* vacuum-separated Hf0.5Zr0.5O2 (001) slab containing 6 cation layers and constructed from the monoclinic structure (space group P21/c), 27 Å² in-plane cell with alternate Hf and Zr layers, 2 O removed and 2 NH substituted at each of the two surfaces: r²SCAN on r²SCAN+rVV10 geometries (remark: not checked against measurements) surface energy (mean of both faces, relative to the crystal and free NH3 and H2O at 0 K) 2.96 J/m², energy relative to the bulk monoclinic (P21/c) phase and free NH3 and H2O at 0 K 818.0 meV per cation, energy of the crystal that it was cut from relative to the bulk monoclinic (P21/c) phase 0.3 meV per cation, energy change from the bare film (per O replaced by NH, taking up NH3 and giving off H2O, negative if favorable) 1.067 eV
* vacuum-separated ZrO2 (-101) slab containing 7 cation layers and constructed from the monoclinic structure (space group P21/c), without adsorbed species: r²SCAN+rVV10 (remark: not checked against measurements) surface energy (mean of both faces) 1.64 J/m², energy relative to the bulk monoclinic (P21/c) phase 517.0 meV per cation, magnitude of the difference between its faces' vacuum levels 0.00 eV